crystal, symmetry, system, method, "interatomic distance d_Na–O from the defect Na, averaged over 3 adjacent O atoms [angstrom]"
alpha-Al2O3, R-3c, "Na on Al's site, charge -2, C3 symmetry", HSE06 at r2SCAN's lattice, 2.030